Simulation summary

Crystal & Symmetry & System & Functional & Result & measured \\
\hline
NaY2AgSe4 & P2/m & at 4 GPa & HSE06 & calculated minimum vertical band gap 2.743 eV & - \\
beta-MoZnO$_4$ & - & ε$_{biax}$ = -3% in the (100) plane & HSE06 & calculated minimum vertical band gap 3.854 eV; total energy per atom referenced to zero strain 15.25 meV/atom; direction-averaged in-plane stress σ$_{ip}$ (positive for tension) -7.622 GPa & unstrained MoZnO4 (wolframite, P2/c): band gap = 3.22 eV \\